low-density a-InGaZnO₄ model with ρ = 5.24 g·cm⁻³, Ga atom (bonded to 5 O; 3.86 Å from the defect) at an O vacancy (charge 0; the missing O was bonded to 1 Ga and 2 Zn; nearest metals Zn at 1.4 Å, Zn at 1.6 Å, Ga at 1.6 Å, Zn at 3.5 Å and Ga at 3.6 Å)
functional: r2SCAN
remark: such values missed their lab check; a learned potential made the glass; the sign means little, as η is near 1
⁷¹Ga NMR quadrupolar coupling parameter C_Q: 8.5 MHz
asymmetry parameter η of the electric field gradient tensor: 0.99

amorphous In-Ga-Zn oxide (In:Ga:Zn = 1:3:2), Ga atom (bonded to 4 O; 3.60 Å from the defect) at an O vacancy holding two H (charge 0; as two H on metals; the missing O was bonded to 2 In and 1 Ga; nearest metals In at 1.8 Å, Ga at 1.8 Å, In at 2.3 Å, Ga at 3.1 Å and Ga at 3.2 Å)
functional: r2SCAN
remark: such values missed their lab check; a learned potential made the glass
⁷¹Ga NMR quadrupolar coupling parameter C_Q: -15.7 MHz
asymmetry parameter η of the electric field gradient tensor: 0.86

a-Ga₂O₃, Ga atom (bonded to 6 O at 1.88 to 2.27 Å), pristine, quenched model 1
functional: r2SCAN
remark: such values missed their lab check; a learned potential made the glass
⁷¹Ga NMR quadrupolar coupling parameter C_Q: 23.8 MHz
asymmetry parameter η of the electric field gradient tensor: 0.88

amorphous 2:3:1 indium-gallium-zinc oxide, Ga atom (bonded to 5 O; 3.39 Å from the defect) at an O vacancy holding one H (charge -1; as H on metal; the missing O was bonded to 1 In, 2 Ga and 1 Zn; nearest metals Zn at 1.5 Å, Ga at 1.8 Å, Ga at 2.1 Å, Zn at 2.6 Å and In at 3.6 Å)
functional: LAK on r2SCAN geometries
remark: such values missed their lab check; a learned potential made the glass; metals trap two of the electrons, and in HSE06 such forms are almost never as stable as charge +1
⁷¹Ga NMR quadrupolar coupling parameter C_Q: -28.8 MHz

amorphous 4:2:3 indium-gallium-zinc oxide, Ga atom (bonded to 4 O; 2.62 Å from the defect) at interstitial H (charge +1; as a hydroxyl; nearest metals Zn at 2.4 Å, Zn at 2.5 Å, Ga at 2.6 Å, In at 2.7 Å and In at 2.8 Å)
functional: r2SCAN
remark: such values missed their lab check; a learned potential made the glass
⁷¹Ga NMR quadrupolar coupling parameter C_Q: 9.8 MHz
asymmetry parameter η of the electric field gradient tensor: 0.31

amorphous In-Ga-Zn oxide (In:Ga:Zn = 1:2:1), Ga atom (bonded to 4 O; 3.66 Å from the defect) at interstitial H (charge +1; as a hydroxyl; nearest metals Ga at 2.3 Å, Zn at 2.4 Å, Ga at 2.5 Å, Zn at 2.7 Å and Ga at 2.9 Å)
functional: r2SCAN
remark: such values missed their lab check; a learned potential made the glass
⁷¹Ga NMR quadrupolar coupling parameter C_Q: 24.1 MHz
asymmetry parameter η of the electric field gradient tensor: 0.62